In3NbMo2S6 (space group P-62m) by r2SCAN, from the optical spectrum → conduction-electron plasma energy 4.73 eV
MgCu2-type BaPt2, wavelength: 633, thickness: 10 by PBE, from the optical spectrum → conduction-electron plasma energy 3.45 eV
Zr2B2C (space group R-3m), wavelength: 633, thickness: 10 by PBE, from the optical spectrum → conduction-electron plasma energy 3.93 eV
BaOsB (space group P4/nmm), wavelength: 1000, thickness: 10 by r2SCAN, from the optical spectrum → conduction-electron plasma energy 2.86 eV
YAu6 (space group R-3) by r2SCAN, from the optical spectrum → conduction-electron plasma energy 5.49 eV
K2AuC6 (space group P-3m1) by r2SCAN+rVV10, from the optical spectrum → conduction-electron plasma energy 3.49 eV
LiPbSb2 (space group P-3m1) by r2SCAN, from the optical spectrum → conduction-electron plasma energy 9.05 eV
HfTiCCl2 (space group P-3m1) by r2SCAN+rVV10, from the optical spectrum → conduction-electron plasma energy 2.75 eV
AcCdSb (space group P6_3/mmc) by r2SCAN, from the optical spectrum → conduction-electron plasma energy 2.94 eV
ThAlSiC2 (space group P3m1), wavelength: 633, thickness: 10 by r2SCAN, from the optical spectrum → conduction-electron plasma energy 4.81 eV
Sc2Ru6C (space group Fm-3m), wavelength: 633, thickness: 10 by r2SCAN, from the optical spectrum → conduction-electron plasma energy 4.86 eV
CaHf3S6 (space group C2/m), wavelength: 633, thickness: 10 by PBEsol, from the optical spectrum → conduction-electron plasma energy 3.87 eV
SrIr2Ge2 (space group I4/mmm), wavelength: 532, thickness: 10 by PBEsol, from the optical spectrum → conduction-electron plasma energy 3.98 eV
YNiSb2 (space group P4/nmm) by r2SCAN+rVV10, from the optical spectrum → conduction-electron plasma energy 4.28 eV
Na2InSn (space group P4/mmm) by r2SCAN+rVV10, from the optical spectrum → conduction-electron plasma energy 7.17 eV
ZrW2B4 (space group Immm), wavelength: 633, thickness: 10 by PBEsol, from the optical spectrum → conduction-electron plasma energy 5.70 eV
TiAl3C (space group P4/mmm) by r2SCAN, from the optical spectrum → conduction-electron plasma energy 6.31 eV
Hf2NbTe2 (space group I4/mmm) by r2SCAN, from the optical spectrum → conduction-electron plasma energy 3.69 eV
Na2Sb (space group P-62m) by r2SCAN, from the optical spectrum → conduction-electron plasma energy 4.11 eV
Li19Cu6Cl17 (space group Cmmm) by r2SCAN, from the optical spectrum → conduction-electron plasma energy 2.12 eV
PdAl2 (space group Fm-3m), wavelength: 633, thickness: 10 by PBE, from the optical spectrum → conduction-electron plasma energy 8.27 eV
K3RhAs (space group P4/nmm) by r2SCAN, from the optical spectrum → conduction-electron plasma energy 3.00 eV
Li3MgPt2Ge2 (space group P-4m2) by r2SCAN, from the optical spectrum → conduction-electron plasma energy 6.64 eV
CaPtSn (space group Pnma) by r2SCAN+rVV10, from the optical spectrum → conduction-electron plasma energy 3.97 eV